Simulation summary

Crystal  Symmetry  System  Theory  Result
Ba$_5$Pt$_2$In  Fmmm  Zn substitutional on In, site fraction 1/4  r2SCAN meta-GGA  density of states within about 0.4 eV of the Fermi level 0.735 states/eV per atom
VBr$_2$I  Cmcm  S substitutional on Br, site fraction 1/16  r2SCAN+D3(BJ)  mean distance from the doped site to its 2 nearest neighbours 2.232 Å